DFT results

anti-Ruddlesden–Popper Ca4As2O (I4/mmm), +2% uniaxial strain along [001] | DFT (PBEsol) | volume per atom 22.5 Å³ per atom
Pb3HfSn2O9 (#123) | SevenNet-l3i5 (machine-learned potential) | volume per atom 14.1 Å³ per atom